r2SCAN+rVV10 run on PoS2 (C2/m, #12) finished: average Po Bader charge = 0.75 e, average S Bader charge = -0.38 e